Simulation summary

La5CoSn (P4/mmm) by SG4 → volume per atom 27.9 A^3/atom
Y₂CoRh₃B₄C₂ (C222, #21) by SevenNet-0 (machine-learned potential) → volume per atom 12.1 A^3/atom
Hg₆Te₅Se (Pm, #6) by DFT (PBEsol) → volume per atom 33.8 A^3/atom
Ta₂CrFe₂Ru (C2/m, #12) by r2SCAN meta-GGA (remark: doubtful) → volume per atom 14.2 A^3/atom
HfTaNbWSi₂ (Cm, #8) by r²SCAN+D3(BJ)-ATM → volume per atom 16.1 A^3/atom
Mg₂ZnHgTe₄ (Pm, #6) by DFT (PBEsol) → volume per atom 32.2 A^3/atom
TiSn₄S₈Se₂ (C2/m, #12) by rev-vdW-DF2 → volume per atom 23.0 A^3/atom
Pb2HgO2Cl2 (C2/m) by HSE06 hybrid DFT → volume per atom 22.9 A^3/atom